| formula | symmetry | method | bulk modulus B [GPa] | measured |
|---|---|---|---|---|
| hcp Zn | P6_3/mmc, #194 | HSE06, Reuss's bound, as under hydrostatic pressure | 58 | bulk modulus 72 GPa (293 K) |
| trippkeite CuAs2O4 | - | r2SCAN+U, Reuss's bound, as under hydrostatic pressure | 33 | - |